DFT results

Al2InN4Sc [#65] by SevenNet-l3i5 (machine-learned potential) (remark: doubtful: the cell and its end members may not have kept one structure) -> energy of mixing ΔE_mix (reference states: Sc3InN4 and Al3InN4, both in space group Cmmm) 104.7 meV/atom